Calculated properties

Compound & Symmetry & Case & Theory & Remark & Substitution energy [eV] \\
\hline
gamma-indium monoselenide & #160 & As$_{\mathrm{Se}}$ center (site 1 of 2), substituted fraction x = 1/14 & MACE-MPA-0+D3(BJ) (machine-learned potential) & - & 1.44 \\
schafarzikite-type zinc antimonite & - & Cd$_{\mathrm{Zn}}$ center, substituted fraction x = 1/4 & revPBE+D3(BJ) & - & 0.98 \\
TiNbC$_2$ (titanium niobium carbide) & #166 & P$_{\mathrm{C}}$ center, substituted fraction x = 1/14 & WC & doubtful: it includes the strain energy of another functional's geometry & 1.20 \\
cubic SrTiO3 & Pm-3m & Ga substituting for Ti, 1 in 7 & r²SCAN & - & 6.07 \\
GeBi2S2Te2 & - & Br substituting for S (6-fold site) in a sheet, 1 in 8 & SevenNet-l3i5 (machine-learned potential) & - & -0.04 \\
W$_2$MoCrN$_4$ (tungsten molybdenum chromium nitride) & #164 & substitutional vanadium on the Cr site, substituted fraction x = 1/4 & PET-OMat-S (machine-learned potential) & - & -1.14 \\
HfZr$_2$TaS$_8$ (hafnium zirconium tantalum sulfide) & - & Sc$_{\mathrm{Zr}}$ center (site 1 of 2) in a sheet, substituted fraction x = 1/4 & PET-OMAD-S (machine-learned potential) & - & -0.39 \\
NbTi$_3$C$_4$ (niobium titanium carbide) & #47 & N$_{\mathrm{C}}$ center (site 3 of 3), substituted fraction x = 1/16 & GGA-PBEsol & - & -1.87 \\
TaMoS2Se2 & P3m1 & Cl substituting for S (next to 3 Ta), 1 in 8 & SevenNet-l3i5 (machine-learned potential) & doubtful: it includes the strain energy of another functional's geometry & -0.22 \\
CaPdBr$_6$ (calcium palladium bromide) & #148 & Pt$_{\mathrm{Pd}}$ center, substituted fraction x = 1/4 & r²SCAN & doubtful: it includes the strain energy of another functional's geometry & -0.36 \\
Ga$_2$BP$_3$ & #9 & Se$_{\mathrm{P}}$ center (site 2 of 3), substituted fraction x = 1/18 & r²SCAN & doubtful & 1.14 \\
Ge3C & Cm & Sb substituting for Ge (site 1 of 12), 1 in 36 & MACE-MPA-0 (machine-learned potential) & - & 0.55 \\
Cd$_3$ZnSeS$_3$ & #25 & As$_{\mathrm{S}}$ center (next to 3 Cd and 1 Zn), substituted fraction x = 1/12 & r²SCAN+rVV10 & - & 2.67 \\
In$_4$Al$_2$As$_3$Sb$_3$ & #156 & Sn$_{\mathrm{Sb}}$ center (site 3 of 3), substituted fraction x = 1/9 & PBE+D3 & doubtful: it includes the strain energy of another functional's geometry & 0.98 \\
In$_2$Ga$_3$AlAs$_6$ (indium gallium aluminum arsenide) & #156 & Ge$_{\mathrm{Al}}$ center, substituted fraction x = 1/4 & GGA-PBE & - & 1.26 \\
Li-Be-Ir-Cu compound LiBeIrCu & #216 & Zn$_{\mathrm{Cu}}$ center, substituted fraction x = 1/8 & GGA-PBEsol & - & -0.29 \\